{"compound": "hexagonal La2O3", "system": "complex of an yttrium substitutional on lanthanum and a zirconium substitutional on lanthanum, charge 0, spin 1/2, about Cs symmetry", "method": "r²SCAN on HSE06 geometries", "remark": "this charge is never the stable one", "combined contribution of all lanthanum atoms to the net spin magnetisation [electrons]": 0.38, "combined contribution of all oxygen atoms to the net spin magnetisation [electrons]": 0.45, "combined contribution of all yttrium atoms to the net spin magnetisation [electrons]": 0.00, "combined contribution of all zirconium atoms to the net spin magnetisation [electrons]": 0.16}